At the GGA-PBEsol level, the solute Cu on the (0001) surface of Ru (P63/mmc) (unreconstructed, with the B step (close-packed, with a triangular microfacet), on the vicinal (01-19) surface with terraces 10.5 Å wide on average, between A and B steps in turn, one Cu per 8.1 Å of step, with Cu as an adatom on the terrace, in an hcp hollow) shows a perpendicular distance d⊥ above the bulk-terminated terrace of 1.88 Å and a nearest Cu–Ru separation of 2.49 Å.